compound; space group; system; functional; remark; result
the 180° domain wall on (10-10) in wurtzite AlN; -; the zigzag inversion boundary IDB*, at +2% biaxial strain across the polar axis; r²SCAN+rVV10; "not checked against measurements; small changes of the gap are unreliable"; "calculated band gap (of a single domain, on the supercell's k-mesh) 4.5 eV; calculated band gap (with the walls, on the supercell's k-mesh) 4.4 eV; valence band edge relative to a single domain's 0.07 eV; conduction band edge relative to a single domain's -0.03 eV"
zinc-blende Ge0.5Si0.5; #216; substitutional lithium on the silicon site (Li_Si); HSE06; -; "distance from the Li atom to its nearest neighbour, Ge (charge +1) 2.43 Å; displacement of the Li atom from the lattice site (charge +1) 0.89 Å; distance from the Li atom to its nearest neighbour, Ge (charge 0) 2.42 Å; displacement of the Li atom from the lattice site (charge 0) 0.37 Å; distance from the Li atom to its nearest neighbour, Ge (charge -1) 2.33 Å; displacement of the Li atom from the lattice site (charge -1) 0.23 Å"
bare Ge(100) slab with p(2×2) dimer buckling; -; "Cl atom (bonded to Ge of the surface; one of 2 alike) of reacted Cl2 (split into 2 × Cl (on Ge)), θ = 0.78 nm⁻²"; r²SCAN+rVV10; other products may be lower; "bond length Cl-Ge (to the surface) 2.18 Å; height above the adsorbate-free surface's top heavy atom 1.6 Å"
amorphous InGaZnO4 with 6.9 OH per nm²; -; "C atom (in C2H6GaO; bonded to 2 H, C and Ga) of the adsorbed product of the step O-GaEt2* + H2O → O-GaEt(OH)* + C2H6 (earlier: GaEt3 binds at O-H and loses Et as C2H6), coverage 0.86 per nm²"; r²SCAN ΔSCF on r²SCAN+rVV10 geometries; "its lab check passed, but had no case like this; one small patch, and a learned potential made the glass; the surface is metastable, as it has a lower form; the product may have lower forms"; core-level C 1s binding energy (from the vacuum level of the adsorbate-free surface, calibrated to one measured line) 289.43 eV
amorphous In-Ga-Zn-O (In:Ga:Zn = 2:2:1); -; "O atom (of a hydroxyl; neighbours Zn at 2.05 Å (which has 4 O), In at 2.21 Å (5 O), Zn at 2.21 Å (5 O); H at 0.986 Å; 0.99 Å from the defect) at interstitial H (charge -1; as a hydroxyl; nearest metals Zn at 2.5 Å, In at 2.7 Å, In at 2.8 Å, Ga at 2.9 Å and Zn at 2.9 Å)"; HSE06 on r²SCAN geometries; "such values missed their lab check; a learned potential made the glass; it may ionize in a larger cell; metals trap two of the electrons, and in HSE06 such forms are almost never as stable as charge +1; includes a lasting rearrangement of the glass"; "quadrupole coupling C_Q of ¹⁷O -5.51 MHz; field-gradient asymmetry η 0.73"
the gas-phase oxidative addition Ir(CH2CHCH2)(CO)2 + Si2H6 → Ir(CH2CHCH2)(SiH3)2(CO)2; -; -; r²SCAN-D4//ωB97X-D3(BJ); the same calculation in ωB97M-V missed its lab check on transition metals' reaction enthalpies; reaction enthalpy at 298 K -104.7 kJ/mol
a Si dangling bond (backed by two Si and one O) near the interface of HfO2 on Si(001); -; 0.6 Å into the Si from interface 2, the lower (001) face of Si against HfO2, total charge 0, reaction: Si-H → bare Si + H in a nearby bond; HSE06; "one path at one site in one model; this method missed its lab check"; "forward barrier 2.67 eV; reverse barrier 0.51 eV; reaction energy (final less initial state) 2.16 eV"
gas-phase dissociation GeCl2(PMe3) → GeCl2 + PMe3; -; -; r²SCAN-D4//ωB97X-D3(BJ); not checked against measurements; bond dissociation energy at 0 K 1.22 eV
α-SiO2(0001) (quartz) bearing 9.7 geminal Si-OH groups per nm²; -; ordered monolayer of the silanetriol C6H7F9O3Si (O-H* + R-Si(OH)3 → O-Si(OH)2R* + H2O, R = 1H,1H,2H,2H-perfluorohexyl), Γ = 2.44 molecules nm⁻², 1/cell; BEEF-vdW on rev-vdW-DF2 geometries; "this kind of calculation missed its lab check; such changes were mostly too negative; the silanes aren't cross-linked"; change in work function on coating (the step in the vacuum level, with no band bending) 1.00 eV
the aqueous cleavage of the Mo-O bond of MoO2(OH)-OMoO2OH (a cluster model of MoO3) by HF2⁻; -; 3 further explicit waters, etchant at 1 mol/L, a path on which the metal first binds the new group; r²SCAN-D4/SMD//B3LYP-D4; "this method missed its lab check; the change with temperature is unreliable; rough, as its top isn't a saddle; the metal has fewer neighbors than in many solids, so may react far more easily than its film; the metal may hold too few waters; ωB97M-V's barriers on metals are below measured ones; forms with a further bridge, which can be much lower, were left out"; log10 of the Eyring rate per bond in s⁻¹ (80 °C, 1 mol/L of etchant) 8.2
Si(100)-(2×1), with one H on each dimer atom; -; loss peak (mostly the Si-H stretch of SiH bonded to three Si) in the infrared difference spectrum (after less before, reacting groups only, field normal to the surface, 20 cm-1 line width) of the step Si-H* + HfCl4 → Si-Cl* + HfHCl3, 1.2 nm² cell; r²SCAN+rVV10; the product may have lower forms; harmonic wavenumber 2156 cm-1
the gas-phase dissociative electron attachment e⁻ + CHFI2 → CHFI + I⁻; -; -; CCSD(T)//ωB97X-D3(BJ); not checked against measurements; thermochemical threshold energy at 0 K -0.88 eV
reactant complex of the gas-phase reaction Si(CH3)2(N(CH3)2)2 + B(OH)(OSiH3)2 → Si(CH3)2(N(CH3)2)(OB(OSiH3)2) + HN(CH3)2; -; "singlet; second reactant: a molecular model of boron's hydroxyl; surface modeled: silica"; PW6B95-D3(BJ)//ωB97X-D3(BJ); not checked against measurements; enthalpy at 298 K relative to the separated reactants -35.7 kJ/mol
SiO2/4H-SiC (polar faces); -; "added Si atom (bonded to 4 Si at 2.19 to 2.29 Å; 1.2 Å into the 4H-SiC from the interface at the Si face (0001) of 4H-SiC) at Si on C's site (charge +1; spin moment 1 μB; 1.2 Å into the 4H-SiC from the interface at the Si face (0001) of 4H-SiC) in a stack"; HSE06; one small model of the interface; intrinsic-atomic-orbital (IAO) charge of Si (ground state) -0.15 e
hydroxylated α-Al2O3(0001), with 15.3 bridging OH per nm²; -; "Cl atom (in ClHf; bonded to Hf) of the adsorbed product of the step O-H* + (O)2HfCl2* → (O)3HfCl* + HCl (earlier: HfCl4 binds at O-H and loses Cl as HCl, then the grafted group loses Cl as HCl to another O-H), coverage 0.73 per nm²"; HSE06 ΔSCF on r²SCAN+rVV10 geometries; "its lab check passed, but had no case like this; the product may have lower forms"; core-level Cl 2p3/2 binding energy (from the vacuum level of the adsorbate-free surface, calibrated to one measured line) 203.06 eV
Si(001)/SiO2/Hf0.5Zr0.5O2 stack; -; "O atom (bonded to 2 Si at 1.61 to 1.64 Å with an angle of 147°; 2.6 Å into the amorphous SiO2 from the Si/SiO2 interface at the channel's lower face) in a stack"; HSE06 ΔSCF; "atoms' shifts narrowly missed their lab check; one small model of the interface"; core-level O 1s binding-energy shift (relative to the mean line inside the amorphous SiO2 on the channel's upper face) -0.01 eV